With DFT-HSE06, we obtain for a N–F defect pair (NO–FO) in o-HfO2 (Pca21) (charge -1, spin 1/2, on the O site with 3 Hf at a mean 2.10 Å and the O site with 4 Hf at a mean 2.18 Å, about C1 symmetry, nucleus: F with 3 Hf at 2.15 to 2.31 Å, part of the defect, 2.15 Å from the atom with the most spin) (remark: this charge is never the stable one; the electron may be partly the host's own) a ∫(ρ↑ − ρ↓) dV over the atom's Voronoi cell of 0.009 electrons.